DFT results

r2SCAN+rVV10//rev-vdW-DF2 gives Ru(C2H5)* dissociation to Ru(C2H4)* + H* at the (10-15) surface of ruthenium (remark: the same calculation in rev-vdW-DF2 missed its lab check; the barrier may be too low, as DFT didn't follow the whole path) an activation barrier relative to the adsorbed reactant of 0.28 eV.

RPBE//rev-vdW-DF2 predicts that dissociation of adsorbed CH3CH2CH into CH3CH2C* and H* on Si-terminated TaSi2(10-12) has an activation barrier relative to the adsorbed reactant of 0.53 eV.

optB88-vdW//rev-vdW-DF2 predicts that the reaction CCHCHCC(C)O* → CHCHCC(C)O* + C* on Ir(211) (remark: the same calculation in rev-vdW-DF2 missed its lab check) has an activation barrier relative to the adsorbed reactant of 1.22 eV.

RPBE//rev-vdW-DF2 gives the reaction CpH* → (Cp)* + H* on Mo(110) an activation barrier relative to the adsorbed reactant of 0.32 eV and a TS energy vs. gas-phase reactant of -0.80 eV.

optB88-vdW//rev-vdW-DF2 gives the reaction SiI* → I* + Si* on Ru/Si-terminated CsCl-type RuSi(110) (remark: the same calculation in rev-vdW-DF2 missed its lab check) an activation barrier relative to the adsorbed reactant of 0.32 eV.

rev-vdW-DF2 gives the reaction Rh(EtCp)(cod)* → Rh(cyclo[C(CHCH3)CHCHCHCH])(cod)* + H* on Rh(111) precovered with 1.3 (EtCp) per nm² (1.57 nm² cell, cod: 1,5-cyclooctadiene) (remark: this method missed its lab check on clean surfaces' barriers) an activation barrier relative to the adsorbed reactant of 0.41 eV and a transition-state energy relative to that on the clean surface, both referenced to the gas phase of 0.36 eV.

optB88-vdW//rev-vdW-DF2 predicts that the formation of Mo(NH2)* and Br* from Mo(NH2)Br* on the Mo/N-terminated β-Mo2N(001) slab (remark: the same calculation in rev-vdW-DF2 missed its lab check; the program warned about an electronic state) has an activation barrier relative to the adsorbed reactant of 0.60 eV.

rev-vdW-DF2 gives the reaction IrCl(CO)3* → IrCl(CO)2* + CO* on Si-terminated IrSi(011) (axes b < a < c) (remark: this method missed its lab check; it probably has a faster way to split) an activation barrier relative to the adsorbed reactant of 0.05 eV and a TS energy vs. gas-phase reactant of -2.91 eV.

RPBE//rev-vdW-DF2 gives CNC* → CN* + C* on Co(0001) an activation barrier relative to the adsorbed reactant of 0.48 eV.

r2SCAN+rVV10//rev-vdW-DF2 predicts that Al(CH3)3Cl* dissociation to Al(CH3)3* + Cl* at the (111) surface of copper (remark: the same calculation in rev-vdW-DF2 missed its lab check; only an estimate, as no saddle converged) has an activation barrier relative to the adsorbed reactant of 0.21 eV.

optB88-vdW//rev-vdW-DF2 gives the dissociation of adsorbed CH2CHCHC into adsorbed CHCHCHC and H on the Al/Ir-terminated IrAl(110) surface (remark: the same calculation in rev-vdW-DF2 missed its lab check) an activation barrier relative to the adsorbed reactant of 0.71 eV.

rev-vdW-DF2 gives Cl loss from SiCl2CH3* to give SiClCH3* and Cl* on Si-terminated C49-TiSi2(021) (a axis shortest, b axis longest) (remark: this method missed its lab check; the saddle is mainly another motion than the bond's breaking) an activation barrier relative to the adsorbed reactant of 0.48 eV.